Computed values

| crystal | space group | case | functional | remark | E$_{form}$ [eV] |
|---|---|---|---|---|---|
| kesterite Ag2ZnGeS4 | I-4 | neutral S vacancy, S-rich | r2SCAN meta-GGA | - | 2.02 |
| Gd3GaO6 | Cmc21 | neutral Ga vacancy, Ga-rich | r2SCAN meta-GGA | - | 8.35 |
| SrTi(PO4)2 | C2/c | neutral O vacancy, site 8f at 0.05 0.28 0.1, O-rich | r2SCAN meta-GGA | - | 4.50 |
| Cu$_{3}$O$_{8}$V$_{2}$ | #14 | neutral vanadium vacancy, at the V-rich extreme | r2SCAN meta-GGA | - | 11.65 |
| rock-salt VN | Fm-3m | neutral V vacancy, V-rich | r2SCAN meta-GGA | - | 1.78 |
| NbRuB | Pmma | neutral Nb vacancy, site 4i at 0.04 0 0.78, Nb-rich | r2SCAN meta-GGA | - | 3.07 |
| Al$_{3}$Pt$_{5}$ | #55 | neutral Pt vacancy, 2a position, fractional coordinates 0, 0, 0, platinum-rich environment | r2SCAN meta-GGA | - | 1.41 |
| Bi$_{5}$S$_{7}$ | #12 | neutral S vacancy, Wyckoff 4i, x = 0.05, y = 0, z = 0.78, sulfur-rich growth | r2SCAN+rVV10 | Another defect let the crystal relax to a form that is 8 meV per atom lower, so the crystal may be unstable, though in a metal so small a gain may come from the sampling of k-points | -0.97 |
| Al$_{2}$Ba$_{3}$Ge$_{2}$ | #71 | neutral Ge vacancy, at the Ge-rich extreme | r2SCAN meta-GGA | - | 2.76 |
| MnPS$_{3}$ | #12 | neutral P vacancy, at the P-rich extreme | r2SCAN+rVV10 | - | 2.53 |
| Al$_{3}$C$_{3}$Y | #194 | neutral C vacancy, Wyckoff 4f, x = 1/3, y = 2/3, z = 0.09, carbon-rich growth | r2SCAN meta-GGA | - | 1.31 |
| Ca2CuFeO3S | P4/nmm | neutral Ca vacancy, site 2c at 0.25 0.25 0.41, Ca-rich | r2SCAN meta-GGA | - | 4.35 |
| O$_{6}$ScY$_{3}$ | #206 | neutral Sc vacancy, at the Sc-rich extreme | r2SCAN meta-GGA | - | 14.10 |
| V8N | P42/mnm | neutral N vacancy, N-rich | r2SCAN meta-GGA | - | 3.74 |
| La$_{4}$O$_{12}$Ti$_{3}$ | #148 | neutral Ti vacancy, 6c site (0, 0, 0.42), under Ti-rich conditions | r2SCAN meta-GGA | - | 13.48 |
| orthorhombic NiO$_{3}$Y | - | neutral Y vacancy, at the Y-rich extreme | r2SCAN+U | - | 13.15 |
| BaSn | Cmcm | neutral Ba vacancy, Ba-rich | r2SCAN meta-GGA | - | 2.28 |
| CuMgP | #62 | neutral Cu vacancy, at the Cu-rich extreme | r2SCAN meta-GGA | - | -0.07 |
| Ca$_{2}$O$_{4}$Zr | #55 | neutral Ca vacancy, at the Ca-rich extreme | r2SCAN meta-GGA | - | 9.53 |
| CuGeHf$_{2}$ | #11 | neutral Cu vacancy, at the Cu-rich extreme | r2SCAN meta-GGA | - | 1.52 |
| ScSe$_{8}$Zr$_{4}$ | #166 | neutral Se vacancy, 6c site (0, 0, 0.25), under Se-rich conditions | r2SCAN meta-GGA | - | 3.42 |
| Magnéli phase O$_{7}$V$_{4}$ | - | neutral O vacancy, Wyckoff 2i, x = 0.4, y = 0.53, z = 0.85, oxygen-rich growth | r2SCAN+U | - | 4.48 |
| Al$_{9}$Sr$_{5}$ | #166 | neutral Sr vacancy, 3a position, fractional coordinates 0, 0, 0, strontium-rich environment | r2SCAN meta-GGA | - | 1.80 |
| BCo | #62 | neutral Co vacancy, at the Co-rich extreme | r2SCAN meta-GGA | - | 1.48 |